gadolinium hydride oxide (GdHO) (No. 216) / DFT (r2SCAN) / G-modulus 74.3 GPa / E 187 GPa / Poisson ratio 0.26 / density 7.49 g/cm^3 / bulk modulus −V(∂P/∂V) 128 GPa / universal anisotropy index A^U 0.00
MgNb3S6 (No. 182) / DFT (r2SCAN) / G-modulus 49.8 GPa / E 122 GPa / Poisson ratio 0.23 / density 4.35 g/cm^3 / bulk modulus −V(∂P/∂V) 71.1 GPa / universal anisotropy index A^U 0.76
Y2SbO2 (No. 139) / DFT (r2SCAN) / G-modulus 36.3 GPa / E 94.6 GPa / Poisson ratio 0.30 / density 5.61 g/cm^3 / bulk modulus −V(∂P/∂V) 78.9 GPa / universal anisotropy index A^U 1.1
Sr2MgPt3Ga4 (No. 115) / DFT (r2SCAN) / G-modulus 26.0 GPa / E 71.0 GPa / Poisson ratio 0.37 / density 8.67 g/cm^3 / bulk modulus −V(∂P/∂V) 87.4 GPa / universal anisotropy index A^U 0.68
Ba2AgF8 (No. 71) / DFT (r2SCAN) / G-modulus 20.8 GPa / E 54.6 GPa / Poisson ratio 0.31 / density 5.26 g/cm^3 / bulk modulus −V(∂P/∂V) 46.8 GPa / universal anisotropy index A^U 1.3
In2CrTeO8 (No. 65) / DFT (r2SCAN) / G-modulus 83.0 GPa / E 217 GPa / Poisson ratio 0.31 / density 6.34 g/cm^3 / bulk modulus −V(∂P/∂V) 183 GPa / universal anisotropy index A^U 2.4
LaSb3S6 (No. 11) / r2SCAN+rVV10 / G-modulus 17.9 GPa / E 45.5 GPa / Poisson ratio 0.27 / density 4.52 g/cm^3 / bulk modulus −V(∂P/∂V) 30.3 GPa / universal anisotropy index A^U 1.5
HfZr3Co2 (No. 42) / DFT (r2SCAN) / G-modulus 32.8 GPa / E 89.9 GPa / Poisson ratio 0.37 / density 8.55 g/cm^3 / bulk modulus −V(∂P/∂V) 113 GPa / universal anisotropy index A^U 2.0
calcioaravaipaite (Ca2PbAlF9) / r2SCAN+rVV10 / G-modulus 33.7 GPa / E 87.0 GPa / Poisson ratio 0.29 / density 4.79 g/cm^3 / bulk modulus −V(∂P/∂V) 68.7 GPa / universal anisotropy index A^U 0.65
Ca2Pt3Sn5 (No. 62) / DFT (r2SCAN) / G-modulus 41.0 GPa / E 107 GPa / Poisson ratio 0.31 / density 9.49 g/cm^3 / bulk modulus −V(∂P/∂V) 91.4 GPa / universal anisotropy index A^U 0.11
ScIn2Ga (No. 123) / DFT (r2SCAN) / G-modulus 27.8 GPa / E 73.6 GPa / Poisson ratio 0.32 / density 6.86 g/cm^3 / bulk modulus −V(∂P/∂V) 69.7 GPa / universal anisotropy index A^U 0.16
YRuSi (No. 62) / DFT (r2SCAN) / G-modulus 55.0 GPa / E 146 GPa / Poisson ratio 0.32 / density 6.76 g/cm^3 / bulk modulus −V(∂P/∂V) 138 GPa / universal anisotropy index A^U 0.93
Sr2Cu2O5 (No. 55) / DFT (r2SCAN) / G-modulus 65.7 GPa / E 168 GPa / Poisson ratio 0.28 / density 5.75 g/cm^3 / bulk modulus −V(∂P/∂V) 124 GPa / universal anisotropy index A^U 0.15
Y2Pd6B (R-3m) / DFT (r2SCAN) / G-modulus 40.7 GPa / E 112 GPa / Poisson ratio 0.37 / density 9.43 g/cm^3 / bulk modulus −V(∂P/∂V) 146 GPa / universal anisotropy index A^U 0.62
C11H10N2O2S2 (No. 2) / r2SCAN+rVV10 / G-modulus 5.1 GPa / E 13.7 GPa / Poisson ratio 0.33 / density 1.64 g/cm^3 / bulk modulus −V(∂P/∂V) 12.9 GPa / universal anisotropy index A^U 5.0
CuMg30MnO32 (No. 123) / r2SCAN+U / G-modulus 121 GPa / E 293 GPa / Poisson ratio 0.21 / density 3.77 g/cm^3 / bulk modulus −V(∂P/∂V) 167 GPa / universal anisotropy index A^U 0.42
TiTaRh6 (No. 123) / DFT (r2SCAN) / G-modulus 156 GPa / E 392 GPa / Poisson ratio 0.26 / density 12.4 g/cm^3 / bulk modulus −V(∂P/∂V) 270 GPa / universal anisotropy index A^U 0.39
SrZrGeO5 (C2/c) / DFT (r2SCAN) / G-modulus 46.8 GPa / E 122 GPa / Poisson ratio 0.31 / density 4.87 g/cm^3 / bulk modulus −V(∂P/∂V) 102 GPa / universal anisotropy index A^U 3.5
MgPd4Sn3 (No. 139) / DFT (r2SCAN) / G-modulus 24.8 GPa / E 69.6 GPa / Poisson ratio 0.40 / density 9.52 g/cm^3 / bulk modulus −V(∂P/∂V) 119 GPa / universal anisotropy index A^U 0.27
Ba3GdInS6 (No. 167) / r2SCAN+rVV10 / G-modulus 30.9 GPa / E 78.1 GPa / Poisson ratio 0.26 / density 4.97 g/cm^3 / bulk modulus −V(∂P/∂V) 54.3 GPa / universal anisotropy index A^U 0.19
GaCr5Se8 (No. 216) / DFT (r2SCAN) / G-modulus 31.9 GPa / E 84.0 GPa / Poisson ratio 0.32 / density 5.34 g/cm^3 / bulk modulus −V(∂P/∂V) 75.7 GPa / universal anisotropy index A^U 0.21
La4BiAs2P (No. 10) / r2SCAN+rVV10 / G-modulus 40.8 GPa / E 102 GPa / Poisson ratio 0.25 / density 6.40 g/cm^3 / bulk modulus −V(∂P/∂V) 67.4 GPa / universal anisotropy index A^U 0.93
Ba4As3 (No. 220) / r2SCAN+rVV10 / G-modulus 15.1 GPa / E 39.6 GPa / Poisson ratio 0.31 / density 5.28 g/cm^3 / bulk modulus −V(∂P/∂V) 35.0 GPa / universal anisotropy index A^U 0.57
Y2Cu2Si3 (No. 63) / DFT (r2SCAN) / G-modulus 79.8 GPa / E 194 GPa / Poisson ratio 0.21 / density 5.38 g/cm^3 / bulk modulus −V(∂P/∂V) 113 GPa / universal anisotropy index A^U 0.10
Sc2SeO6 (No. 150) / DFT (r2SCAN) / G-modulus 73.9 GPa / E 194 GPa / Poisson ratio 0.31 / density 4.42 g/cm^3 / bulk modulus −V(∂P/∂V) 175 GPa / universal anisotropy index A^U 0.04
SrB2Se6 (Cmc21) / r2SCAN+rVV10 / G-modulus 10.5 GPa / E 27.9 GPa / Poisson ratio 0.33 / density 4.39 g/cm^3 / bulk modulus −V(∂P/∂V) 26.1 GPa / universal anisotropy index A^U 2.8
BiCu3S3 (P212121) / DFT (r2SCAN) / G-modulus 14.3 GPa / E 38.6 GPa / Poisson ratio 0.35 / density 6.12 g/cm^3 / bulk modulus −V(∂P/∂V) 37.6 GPa / universal anisotropy index A^U 2.5 [experiment: density = 6.19 g/cm³ (wittichenite, calculated from X-ray cell)]
Rb2MoO3(SeO3) (No. 62) / DFT (r2SCAN) / G-modulus 16.5 GPa / E 40.9 GPa / Poisson ratio 0.24 / density 4.20 g/cm^3 / bulk modulus −V(∂P/∂V) 26.2 GPa / universal anisotropy index A^U 0.38
lithium hydrazinium tetrafluoroberyllate (LiBeN2H5F4) (No. 33) / DFT (r2SCAN) / G-modulus 17.1 GPa / E 44.5 GPa / Poisson ratio 0.30 / density 1.91 g/cm^3 / bulk modulus −V(∂P/∂V) 36.4 GPa / universal anisotropy index A^U 0.33 [experiment: density = 1.87 g/cm³]
Hf3Mn4P4 (No. 71) / DFT (r2SCAN) / G-modulus 94.4 GPa / E 230 GPa / Poisson ratio 0.22 / density 9.34 g/cm^3 / bulk modulus −V(∂P/∂V) 134 GPa / universal anisotropy index A^U 0.26
Sc4RuRh3 (No. 47) / DFT (r2SCAN) / G-modulus 68.5 GPa / E 179 GPa / Poisson ratio 0.30 / density 7.44 g/cm^3 / bulk modulus −V(∂P/∂V) 152 GPa / universal anisotropy index A^U 0.21
Mo2Mn3Ni (No. 194) / DFT (r2SCAN) / G-modulus 102 GPa / E 253 GPa / Poisson ratio 0.23 / density 8.66 g/cm^3 / bulk modulus −V(∂P/∂V) 156 GPa / universal anisotropy index A^U 0.08